r2SCAN meta-GGA predicts that ZrNb3In10 (Amm2) has a calculated density of 8.13 g/cm³, an E_hull (compound itself excluded from the hull) of 2 meV atom⁻¹, a cohesive energy per atom of 3.69 eV per atom and a density of states at the Fermi energy of 0.52 per eV per atom.